{"compound": "Ag3NbNiO5", "space_group": "P-1, no. 2", "method": "r²SCAN+U", "remark": "the magnetic order is undecided", "largest atomic magnetic moment [Bohr magnetons]": 1.68, "μ_0M_s [T]": 0.00}
{"compound": "VRu2Ir", "space_group": "Cmcm", "method": "r2SCAN", "largest atomic magnetic moment [Bohr magnetons]": 0.53, "μ_0M_s [T]": 0.08, "abs(P(EF)) [%]": 8, "energy advantage of parallel spin alignment over the best alternative arrangement [meV per magnetic atom]": 12}
{"compound": "GaTi2V5", "space_group": "Fm-3m, no. 225", "method": "r2SCAN", "remark": "the magnetic order is undecided", "largest atomic magnetic moment [Bohr magnetons]": 1.60, "μ_0M_s [T]": 0.13, "abs(P(EF)) [%]": 28}
{"compound": "GaMn3RuSb5", "space_group": "P3m1, no. 156", "method": "r²SCAN+rVV10", "remark": "the magnetic order is undecided", "largest atomic magnetic moment [Bohr magnetons]": 3.93, "μ_0M_s [T]": 0.59, "abs(P(EF)) [%]": 13, "energy advantage of parallel spin alignment over the best alternative arrangement [meV per magnetic atom]": 1}
{"compound": "Mn3O5Y", "space_group": "P63/mmc, no. 194", "method": "r2SCAN", "largest atomic magnetic moment [Bohr magnetons]": 3.93, "μ_0M_s [T]": 0.00}
{"compound": "Fe8Sn", "space_group": "R-3", "method": "r2SCAN", "largest atomic magnetic moment [Bohr magnetons]": 2.80, "μ_0M_s [T]": 2.14, "abs(P(EF)) [%]": 33, "energy advantage of parallel spin alignment over the best alternative arrangement [meV per magnetic atom]": 250}
{"compound": "LiMn2Pd3", "space_group": "C2/m, no. 12", "method": "r2SCAN", "largest atomic magnetic moment [Bohr magnetons]": 4.14, "μ_0M_s [T]": 0.00, "abs(P(EF)) [%]": 0.00, "energy advantage of parallel spin alignment over the best alternative arrangement [meV per magnetic atom]": -75}
{"compound": "AlCrCu2O4", "space_group": "P-3m1, no. 164", "method": "r²SCAN+U", "largest atomic magnetic moment [Bohr magnetons]": 2.40, "μ_0M_s [T]": 0.00, "energy advantage of parallel spin alignment over the best alternative arrangement [meV per magnetic atom]": -33}